{"formula": "α-iron disilicide", "case": "Al atom occupying a Si lattice site, 1 in 36", "xc": "hybrid DFT (HSE06)", "energy of substitution [eV]": -0.77}
{"formula": "silver tricyanomethanide (AgC4N3)", "sg": "Ima2", "xc": "evGW0@r2SCAN", "calculated largest energy gap near the Fermi level [eV]": 6.144, "calculated energy of the lowest unoccupied state relative to the highest occupied state [eV]": 6.144}
{"formula": "KLiCu2Cl4", "sg": "I222", "case": "(100) surface, 12.7 Å film", "xc": "hybrid DFT (HSE06)", "E_vac − E_CBM [eV]": 2.47}
{"formula": "Al5 Co1 Ni4", "sg": "C2/m", "xc": "DFT (PBEsol)", "bulk elastic modulus [GPa]": 177}
{"formula": "ordered Hf0.8Zr0.2S0.2Se1.8", "sg": "P3m1", "case": "neutral Hf-site vacancy (site 1 of 4), 45-atom cell, from the pure elements", "xc": "r2SCAN+D3(BJ)-ATM", "ΔE_f [eV]": 8.19}
{"formula": "CrZn4", "sg": "I4/m", "case": "(110) surface, 12.6 Å film", "xc": "r2SCAN+rVV10", "calculated E_gap [eV]": 0.00}
{"formula": "Au2 Pt3", "sg": "P-3m1", "case": "neutral Au-site vacancy, 35-atom cell, Au-rich", "xc": "SevenNet-0 (machine-learned potential)", "ΔE_f [eV]": 0.48}
{"formula": "As3 Ga7 P2 Sb2", "sg": "R3m", "xc": "DFT (r2SCAN)", "formation energy [eV per atom]": -0.36}
{"formula": "Sc4 Se3 Si1", "sg": "I4/mmm", "case": "neutral Se-site vacancy (site 2 of 2), 32-atom cell", "xc": "DFT (PBEsol)", "DOS near E_F (about ±0.4 eV) [states/eV per atom]": 0.426}
{"formula": "Sc2O2ClBr", "sg": "Pmm2", "case": "sheet, 3 layers", "xc": "r2SCAN+D3(BJ)-ATM", "remark": "doubtful", "E_vac − E_CBM [eV]": 4.20}
{"formula": "zinc blende mercury selenide", "sg": "F-43m", "case": "Ir atom occupying a Hg lattice site, 1 in 16", "xc": "mBEEF", "remark": "doubtful: the moment doesn't fit the electron count, so bands are partly filled on this k-mesh", "net spin magnetic moment per cell [μ_B]": 1.989, "maximum spin magnetic moment on a single atom [μ_B]": 0.989}
{"formula": "ordered Mg0.1Zn0.3Cd0.6S0.2Te0.8", "sg": "P1", "xc": "PET-MAD-S 1.6 (machine-learned potential)", "formation energy [eV per atom]": -0.68}
{"formula": "Mo3 S4 Se2 Ta1 Te2", "sg": "Cm", "xc": "DFT (r2SCAN)", "DOS near E_F (about ±0.4 eV) [states/eV per atom]": 0.288}
{"formula": "Ga3 La1 (100) surface", "sg": "C2/m", "case": "10.9 Å film", "xc": "r2SCAN+SOC", "work function [eV]": 3.75}
{"formula": "La3 P1 Se2", "sg": "Immm", "case": "neutral La-site vacancy (site 1 of 2), 30-atom cell, from the pure elements", "xc": "DFT (r2SCAN)", "ΔE_f [eV]": 2.97}
{"formula": "La2 O6 Sr1 Zr1", "sg": "R3", "case": "Ta atom occupying a Zr lattice site, 1 in 4", "xc": "hybrid DFT (HSE06)", "energy of substitution [eV]": 2.98}